DFT results

MgCu4Zn2Ga in P4/mmm by r2SCAN+SOC -> electronic density of states near the Fermi level (within about 0.2 eV) 0.211 states/eV per atom
Ti4MoIr3 in P4/mmm by vdW-DF-C09 -> electronic density of states near the Fermi level (within about 0.2 eV) 0.859 states/eV per atom
VWS2Te2 in P3m1 by vdW-DF2 -> electronic density of states near the Fermi level (within about 0.2 eV) 0.440 states/eV per atom, electron spin polarization in an energy window around EF -47.60 %, maximum local spin moment 0.838 μ_B
Heusler TaCo2Ga, -2.4% isotropic strain within the (001) plane by PBEsol+SOC -> electronic density of states near the Fermi level (within about 0.2 eV) 0.631 states/eV per atom, maximum local spin moment 0.829 μ_B, maximum on-site orbital magnetic moment (absolute value) 0.050 μ_B
TaPt2 in I4/mmm by MS-PBEl -> electronic density of states near the Fermi level (within about 0.2 eV) 0.395 states/eV per atom, average vF 5.238 10⁵ m/s
Y2Rh3Ge in R-3m by optB88-vdW -> electronic density of states near the Fermi level (within about 0.2 eV) 0.558 states/eV per atom
In2Te in C2/m by r2SCAN (remark: doubtful) -> electronic density of states near the Fermi level (within about 0.2 eV) 0.350 states/eV per atom
Ni5ZnSe in P4/mmm by LDA (remark: doubtful: the average over energy may be far from the value at the Fermi level itself, and can even change the other way) -> electronic density of states near the Fermi level (within about 0.2 eV) 0.470 states/eV per atom
TiMg in P4/nmm by PBEsol (remark: doubtful) -> electronic density of states near the Fermi level (within about 0.2 eV) 0.576 states/eV per atom, average vF 2.879 10⁵ m/s
HfSnS4 in Cmmm by WC -> electronic density of states near the Fermi level (within about 0.2 eV) 0.086 states/eV per atom
Sr2BiSb2 in Immm, in the unit cell of Ba2BiSb2 by PBEsol+SOC -> electronic density of states near the Fermi level (within about 0.2 eV) 0.401 states/eV per atom
Nb5Mo3 in P4/mmm, +1% isotropic strain within the (100) plane by r2SCAN -> electronic density of states near the Fermi level (within about 0.2 eV) 0.797 states/eV per atom, energy relative to the unstrained structure 4.500 meV per atom, average in-plane normal stress (+ tensile, − compressive) 3.921 GPa
TaCoGe in P4/nmm, +0.75% uniaxial strain along [001] by r2SCAN+SOC -> electronic density of states near the Fermi level (within about 0.2 eV) 0.367 states/eV per atom, energy relative to the unstrained structure 0.762 meV per atom, uniaxial tensile stress (negative in compression) 2.248 GPa
rock-salt hafnium(IV) carbide, +3% isotropic strain within the (111) plane by r2SCAN -> electronic density of states near the Fermi level (within about 0.2 eV) 0.130 states/eV per atom, energy relative to the unstrained structure 37.20 meV per atom, average in-plane normal stress (+ tensile, − compressive) 15.07 GPa
W2Al in I4/mcm, in the unit cell of Nb2Al by r2SCAN -> electronic density of states near the Fermi level (within about 0.2 eV) 0.629 states/eV per atom, orientationally averaged unscreened plasma frequency 3.765 eV, basal-plane Drude plasma energy ħω_p 3.241 eV, c-axis unscreened plasma energy 4.640 eV, ⟨ρλ⟩ (orientational average) 14.71 10⁻¹⁶ Ω m², resistivity–mean free path product in the basal plane 19.03 10⁻¹⁶ Ω m²
BaIr2Cd in R-3m by PBEsol -> electronic density of states near the Fermi level (within about 0.2 eV) 0.672 states/eV per atom, GH 31.95 GPa, Young's modulus (Voigt–Reuss–Hill average) 85.49 GPa, c11 238.8 GPa, c12 108.8 GPa, c13 17.25 GPa